DFT results

[TASK] substitutional Ga on the As site near the interface of Al2O3 on cation-terminated In0.5Ga0.5As(001), within the In0.5Ga0.5As layer, 7.9 Å from its lower (001) face (cation-terminated) adjoining Al2O3 at interface 2, first shell 2 Ga + 2 In (remark: one site in one model; the same calculation in HSE06 missed its lab check): thermodynamic charge transition level ε(0/-1) referenced to the In0.5Ga0.5As valence band maximum = 0.31 eV, thermodynamic charge transition level ε(-1/-2) referenced to the In0.5Ga0.5As valence band maximum = 0.73 eV
[HSE] As vacancy near the interface of In0.5Al0.5As strained in-plane to the In0.5Ga0.5As(001) lattice, 0.7 Å into the In0.5Ga0.5As from interface 1, at a site bonded to 1 Al + 1 Ga + 2 In (remark: one site in one model; one charge is only metastable; this method missed its lab check): thermodynamic charge transition level ε(-1/-2) referenced to the In0.5Ga0.5As valence band maximum = 1.18 eV, E_C − E_t (-1/-2, In0.5Ga0.5As) = -0.67 eV, thermodynamic charge transition level ε(-1/-2) referenced to the In0.5Al0.5As valence band maximum = 1.4 eV, E_C − E_t (-1/-2, In0.5Al0.5As) = -0.07 eV
[r²SCAN] In_P defect close to the pseudomorphic In0.5Ga0.5As-on-InP(001) interface, InP side of interface 1, depth 2.1 Å, 4 In first neighbours (remark: one site in one model; one charge is only metastable; the same calculation in HSE06 missed its lab check): thermodynamic charge transition level ε(+2/+1) referenced to the In0.5Ga0.5As valence band maximum = -0.27 eV, thermodynamic charge transition level ε(+1/0) referenced to the In0.5Ga0.5As valence band maximum = -0.01 eV, thermodynamic charge transition level ε(0/-1) referenced to the In0.5Ga0.5As valence band maximum = 0.28 eV, thermodynamic charge transition level ε(-1/-2) referenced to the In0.5Ga0.5As valence band maximum = 0.70 eV